Computed values

According to r2SCAN, a freestanding 1.75 nm (100) film of cobalt monosilicide (CoSi) in P2₁3 (slab of 32 atomic layers ending in Co/Si on each side, both truncated 1.32 Å above the next Co/Si plane, 300 K, current flow along the in-plane <100> axis of higher conductance) (remark: not checked against measurements; magnetic here, unlike the bulk, perhaps spuriously; functionals differ widely on its moments) has a width-normalised ballistic conductance for a chemical potential shift of -0.2 eV of 3.79 G₀/nm, a width-normalised ballistic conductance for a chemical potential shift of -0.1 eV of 3.07 G₀/nm, a width-normalised ballistic conductance for a chemical potential shift of +0.1 eV of 4.13 G₀/nm and a width-normalised ballistic conductance for a chemical potential shift of +0.2 eV of 3.94 G₀/nm.
At the vdW-DF2 level, Cl₂ adsorbed on TiN(111) terminated by a NH monolayer that continues the N sublattice (coverage 1.08 per nm², reacted: split into 2 × Cl (on Ti), 1 Cl-Cl bond opened) (remark: an idealized termination) shows a shortest interfacial Cl-Ti bond, adsorbate Cl to substrate Ti of 2.42 Å.